ScNb3Ru4 (Pmmm); DFT (r2SCAN); absorption cross section per particle volume (C_abs/V) for a small sphere immersed in water, 400 to 700 nm 7.7 μm²/μm³; absorption cross section per particle volume (C_abs/V) for a small sphere immersed in water, 700 to 1350 nm 4.5 μm²/μm³